DFT results

ZnCoO₃ (P1̄) | r²SCAN+U | energy separation to the next valence band of the same spin 0.24 eV
K₂PbMnCl₆ (C2/m) | r²SCAN+U+rVV10 | energy separation to the next valence band of the same spin 0.18 eV
CuCrHfS₄ (P2) | DFT (r2SCAN) | energy separation to the next valence band of the same spin 0.05 eV
ordered CuBr₀.₅Cl₁.₅ (C2/m) | r²SCAN+rVV10 | energy separation to the next valence band of the same spin 0.50 eV